Computed values

| crystal | symmetry | functional | volume [Å³ per atom] |
|---|---|---|---|
| SrIn2RuO6 | P63, #173 | DFT (r2SCAN) | 13.2 |
| Y2Rh3AuHg2 | P-4m2, #115 | r²SCAN+rVV10 | 18.4 |
| Zr3Co3NiSn3 | P3m1, #156 | DFT (r2SCAN) | 17.6 |
| LaV2Cu2 | R-3m, #166 | DFT (r2SCAN) | 18.0 |